r²SCAN gives K2SmMoO8P in No. 73 a number of electrons in occupied 3p states per K atom of 6.0, a centre of gravity of the occupied K 3p states with respect to the top of the valence band of -11.10 eV, a number of electrons in occupied 5d states per Sm atom of 1.2, a centre of gravity of the occupied Sm 5d states with respect to the top of the valence band of -2.89 eV, a number of electrons in occupied 4d states per Mo atom of 3.4 and a centre of gravity of the occupied Mo 4d states with respect to the top of the valence band of -3.50 eV.

r²SCAN predicts that Al5TaTi2 in No. 139 has a shear modulus G of 83.0 GPa, a Young's modulus (Y) of 205 GPa, a Poisson's ratio of 0.24, a density ρ of 5.40 g cm⁻³, a bulk modulus under hydrostatic loading of 131 GPa and a universal anisotropy index A^U of 0.64.

r²SCAN gives Au12Ag3Sb in No. 123 a NN Ag–Au separation of 2.90 Å, a shortest Au–Au distance of 2.90 Å and a NN Au–Sb separation of 2.93 Å.

r²SCAN predicts that ruthenium-99 Mössbauer spectra of RuCoMg2Ge2 in No. 72 has an isomeric shift of ruthenium referred to Ru metal of -0.41 mm/s, an eQV_zz(Ru) of 0.58 mm/s, an EFG V_zz (Ru) of 7.52 ×10²¹ V/m² and an EFG asymmetry parameter η at the Ru site of 0.78.